β-Ga$_{2}$O$_{3}$ (C2/m), $\mathrm{Nb_{Ga}}$ defect, charge +1, spin 1/2, on the Ga site with 6 O at a mean 2.00 Å, about Cs symmetry, nucleus: Nb with 6 O at 1.97 to 2.14 Å, part of the defect and with the most spin | r2SCAN on HSE06 geometries (remark: transition-metal guests' couplings missed their lab check; the orbital term is left out, and may be large; in a test radical the isotropic part was over 25% off the all-electron value) | anisotropic hyperfine constant b of ⁹³Nb (A∥ = a + 2b): -94.1 MHz